compound & symmetry & case & method & remark & result \\
\hline
ordered Ta0.5Nb0.5C & R-3m & barium dissolved at low concentration & r2SCAN & - & solution energy of Ba on the Nb site 7.16 eV; solution energy of Ba on the Nb site at saturation 7.39 eV; relaxation volume of Ba on the Nb site 17.2 Å^3 \\
Th3GeTe2 & Fddd & - & r2SCAN+rVV10 & - & specific surface energy of the easiest face in its most favourable termination 0.83 J/m²; work function Φ for the most stable facet and termination 3.32 eV \\
orthorhombic GaPrO3 & - & - & r2SCAN & - & volume 11.7 Å3/atom \\
Cd2Sc & Cmcm & - & r2SCAN & the magnetic order is undecided & maximum local magnetic moment 0.24 μ_B; magnetic polarization J 0.00 T; spin polarization ratio at the Fermi energy (absolute value) 0.00 %; magnetic energy difference ΔE = E_other − EFM (lowest-energy other order) -4 meV per magnetic atom \\
GaNi3La3 & Cmcm & - & r2SCAN & - & heat of formation -0.40 eV/atom \\
CdLiAsO4 & Cmcm & - & r2SCAN+rVV10 & - & net spin moment 0.00 μB per atom \\
ordered Ba0.75Sr0.25O & Pm-3m & - & r2SCAN & - & volume 20.4 Å3/atom \\
NiBaSi2 & Cmcm & - & r2SCAN & - & mass per unit volume 5.22 g/cm³; signed distance to the hull of all other phases (positive above) -25 meV/atom; atomization energy per atom 4.57 eV/atom; D(EF) 0.35 per eV per atom \\
La2SiO5 & P21/c & (10-1) surface & the study of adsorption in HSE06+D4 (starting from r2SCAN's structures) & - & hydrogen adsorption energy E_ads at the HSE06-D4 level 1.352 eV \\
ScCu24Ba7O32 & Cm & - & r2SCAN+U & the magnetic order is undecided & maximum local magnetic moment 0.63 μ_B; magnetic polarization J 0.11 T; spin polarization ratio at the Fermi energy (absolute value) 47 % \\
InCo2Th2 & P4/mbm & - & r2SCAN+rVV10 & - & rigidity modulus 36 GPa; tensile modulus 97 GPa \\
Cu3CsS2 & P-3m1 & - & r2SCAN & - & heat of formation -0.63 eV/atom \\